First-principles data

[RPBE//r2SCAN+rVV10] H-passivated 4H-SiC(000-1), one H on each outermost C, after 8.1 H per nm² have been taken up, reaction 1/2 H2(g) → H(surface), periodic surface cell, 0.98 nm² in area (remark: r2SCAN+rVV10 missed its lab check on metals; a rebuilt layer, which a real surface needn't reach; on the hexagonally stacked one of this polytype's two terraces): mean reaction energy (from zero up to this coverage) = 0.23 eV, mean reaction energy (from 6.1 per nm² up to this coverage) = 0.37 eV
[r2SCAN+rVV10] O-covered Pd(111) at a coverage of 3.8 O atoms/nm², starting from the clean surface, reaction H2O(g) → O(surface) + H2(g), periodic surface cell, 0.79 nm² in area (remark: this method missed its lab check; its electronic state is in doubt; r2SCAN+rVV10's magnetism here may be an artefact): mean reaction energy (from zero up to this coverage) = 1.10 eV
[r2SCAN+rVV10] HF-covered hexagonal La2O3(0001) (0.8 HF per nm², starting from the bare surface), reaction HF(g) → HF(surface, split or whole), periodic surface cell, 1.20 nm² in area (remark: not checked against measurements; a rebuilt layer, which a real surface needn't reach): mean reaction energy (from zero up to this coverage) = -1.70 eV
[RPBE//r2SCAN+rVV10] initially clean amorphous Al2O3 with 0.9 O atoms per nm² each replaced by 2 Br, reaction O(surface) + 2 HBr(g) → 2 Br(surface) + H2O(g), periodic surface cell, 1.11 nm² in area (remark: not checked against measurements; a rebuilt layer, which a real surface needn't reach; one patch of a glass that a learned potential made): mean reaction energy (from zero up to this coverage) = -1.61 eV
[r2SCAN+rVV10] F-covered Ag(111) at a coverage of 20.8 F atoms/nm², starting from the clean surface, reaction 1/2 F2(g) → F(surface), periodic surface cell, 0.86 nm² in area (remark: this method missed its lab check; a rebuilt layer, which a real surface needn't reach): mean reaction energy (from zero up to this coverage) = -2.61 eV, mean reaction energy (from 13.9 per nm² up to this coverage) = -2.74 eV
[rev-vdW-DF2//r2SCAN+rVV10] HBr/GaN(10-10) (9.1 molecules nm⁻² adsorbed on the clean surface), reaction HBr(g) → HBr(surface, split or whole), periodic surface cell, 0.99 nm² in area (remark: not checked against measurements; a rebuilt layer, which a real surface needn't reach): mean reaction energy (from zero up to this coverage) = -2.07 eV, mean reaction energy (from 6.1 per nm² up to this coverage) = -0.76 eV
[rev-vdW-DF2//r2SCAN+rVV10] rearranged form of bare β-Si3N4(0001), after replacing 1.3 N per nm² by 3 Br each, reaction N(surface) + 3/2 Br2(g) → 3 Br(surface) + 1/2 N2(g), 1.50 nm² cell (remark: not checked against measurements; a rebuilt layer, which a real surface needn't reach; its edge-sharing tetrahedra may be unusually reactive): mean reaction energy (from zero up to this coverage) = -7.03 eV
[rev-vdW-DF2//r2SCAN+rVV10] O-covered Au(111) at a coverage of 27.5 O atoms/nm², starting from the clean surface, reaction 1/2 O2(g) → O(surface), periodic surface cell, 0.87 nm² in area (remark: r2SCAN+rVV10 missed its lab check; a rebuilt layer, which a real surface needn't reach): mean reaction energy (from zero up to this coverage) = -0.13 eV, mean reaction energy (from 20.6 per nm² up to this coverage) = -0.02 eV
[RPBE//r2SCAN+rVV10] initially bare Rh(111), after adsorbing 24.1 F per nm², reaction HF(g) → F(surface) + 1/2 H2(g), 0.75 nm² cell (remark: r2SCAN+rVV10 missed its lab check; a rebuilt layer, which a real surface needn't reach; r2SCAN+rVV10's magnetism here may be an artefact): mean reaction energy (from zero up to this coverage) = 0.84 eV
[rev-vdW-DF2//r2SCAN+rVV10] Ru(0001) with O preadsorbed in 25% of the hcp hollows (2×2) after an uptake of 15.9 × 10¹⁴ F atoms/cm², reaction HF(g) → F(surface) + 1/2 H2(g), periodic surface cell, 1.01 nm² in area (remark: r2SCAN+rVV10 missed its lab check; a rebuilt layer, which a real surface needn't reach): mean reaction energy (from zero up to this coverage) = 0.30 eV
[(RPA+rSE)@PBEsol//r2SCAN+rVV10] H-terminated Ge(100)-(2×1) (one H on each dimer atom) after adsorption of 1.6 O per nm², reaction H2O(g) → O(surface) + H2(g), periodic surface cell, 1.28 nm² in area (remark: r2SCAN+rVV10 missed its lab check on metals; a rebuilt layer, which a real surface needn't reach): mean reaction energy (from zero up to this coverage) = -0.41 eV
[RPBE//r2SCAN+rVV10] initially clean monoclinic WO3(001) with 3.7 O per nm² each replaced by 2 F, reaction O(surface) + F2(g) → 2 F(surface) + 1/2 O2(g), periodic surface cell, 1.08 nm² in area (remark: not checked against measurements; a rebuilt layer, which a real surface needn't reach): mean reaction energy (from zero up to this coverage) = -3.20 eV
[RPBE//r2SCAN+rVV10] restructured C54 TiSi2(001) with 0.6 N nm⁻² adsorbed on the initially bare surface, reaction 1/2 N2(g) → N(surface), periodic surface cell, 1.57 nm² in area (remark: not checked against measurements; a rebuilt layer, which a real surface needn't reach): mean reaction energy (from zero up to this coverage) = -0.97 eV
[HSE06//r2SCAN+rVV10] reconstructed SrO-terminated tetragonal SrTiO3(001) after hydroxylation, with bridging OH on two Sr and lattice OH, in which 1.7 OH per nm² have been replaced by Br, reaction OH(surface) + 1/2 Br2(g) → Br(surface) + 1/2 O2(g) + 1/2 H2(g), periodic surface cell, 1.21 nm² in area (remark: not checked against measurements): mean reaction energy (from zero up to this coverage) = 0.85 eV
[r2SCAN+rVV10] F-covered W(100) at a coverage of 20.0 F atoms/nm², starting from the clean surface, reaction F(g) → F(surface), periodic surface cell, 0.80 nm² in area (remark: this method missed its lab check; a rebuilt layer, which a real surface needn't reach; r2SCAN+rVV10's magnetism here may be an artefact): mean reaction energy (from zero up to this coverage) = -4.96 eV
[r2SCAN+rVV10] initially clean NbN(100) with 7.7 nm⁻² of N replaced, each by 3 F, reaction N(surface) + 3/2 F2(g) → 3 F(surface) + 1/2 N2(g), periodic surface cell, 0.78 nm² in area (remark: not checked against measurements; a rebuilt layer, which a real surface needn't reach; r2SCAN+rVV10's magnetism here may be an artefact; the slab may be too thin): mean reaction energy (from zero up to this coverage) = -10.71 eV
[HSE06//r2SCAN+rVV10] initially clean Si(100)-p(2×2) with buckled dimers after adsorption of 1.7 I atoms per nm², reaction 1/2 I2(g) → I(surface), periodic surface cell, 1.18 nm² in area (remark: r2SCAN+rVV10 missed its lab check on metals): mean reaction energy (from zero up to this coverage) = -1.84 eV
[rev-vdW-DF2//r2SCAN+rVV10] restructured clean m-ZrO2(001) after substituting 2 Br for each of 2.8 O atoms per nm², reaction O(surface) + Br2(g) → 2 Br(surface) + 1/2 O2(g), periodic surface cell, 1.07 nm² in area (remark: not checked against measurements; a rebuilt layer, which a real surface needn't reach): mean reaction energy (from zero up to this coverage) = -0.13 eV
[r2SCAN+rVV10] initially bare ZrN(100), after adsorbing 19.1 S per nm², reaction 1/2 S2(g) → S(surface), 0.84 nm² cell (remark: not checked against measurements; a rebuilt layer, which a real surface needn't reach; the slab may be too thin): mean reaction energy (from zero up to this coverage) = -1.50 eV, mean reaction energy (from 14.3 per nm² up to this coverage) = -0.58 eV
[HSE06//r2SCAN+rVV10] diamond(100)-(2×1), with one H on each dimer atom, after replacing 7.9 H per nm² by F, reaction H(surface) + HF(g) → F(surface) + H2(g), 1.01 nm² cell (remark: r2SCAN+rVV10 missed its lab check on metals): mean reaction energy (from zero up to this coverage) = 0.92 eV, mean reaction energy (from 4.0 per nm² up to this coverage) = 0.99 eV
[RPBE//r2SCAN+rVV10] H-covered Nb(110) at a coverage of 19.6 H atoms/nm², starting from the clean surface, reaction H(g) → H(surface), periodic surface cell, 0.92 nm² in area (remark: r2SCAN+rVV10 missed its lab check): mean reaction energy (from zero up to this coverage) = -2.92 eV
[RPA@PBEsol//r2SCAN+rVV10] α-quartz SiO2(10-10) with 7.6 vicinal silanols per nm², after adsorbing 3.1 HCl per nm², reaction HCl(g) → HCl(surface, split or whole), periodic surface cell, 1.31 nm² in area (remark: not checked against measurements): mean reaction energy (from zero up to this coverage) = -0.27 eV
[rev-vdW-DF2//r2SCAN+rVV10] Cl-covered buckled-dimer Si0.5Ge0.5(100)-p(2×2) (4.9 Cl per nm², starting from the bare surface), reaction Cl(g) → Cl(surface), periodic surface cell, 1.23 nm² in area (remark: r2SCAN+rVV10 missed its lab check on metals; one random arrangement of the alloy): mean reaction energy (from zero up to this coverage) = -3.70 eV
[RPBE//r2SCAN+rVV10] SnO2(110) (rutile, initially clean) + 2.3 HBr(ads) per nm², reaction HBr(g) → HBr(surface, split or whole), periodic surface cell, 1.29 nm² in area (remark: not checked against measurements; sensitive to the slab's thickness): mean reaction energy (from zero up to this coverage) = -1.62 eV, mean reaction energy (from 1.6 per nm² up to this coverage) = -1.55 eV